With scalar-relativistic r2SCAN, we obtain for a pair of neutral Ba and Pb atoms in vacuum (lowest electronic state found, classical scattering, repulsive part of the potential, Pb projectile on a stationary Ba target, lab-frame energy) (remark: not checked against measurements) a nuclear stopping power per unit atomic number density at 251 eV of 783 eV Å², a nuclear stopping power per unit atomic number density at 753 eV of 1490 eV Å², a nuclear stopping power per unit atomic number density at 2509 eV of 2870 eV Å² and a nuclear stopping power per unit atomic number density at 7526 eV of 4790 eV Å².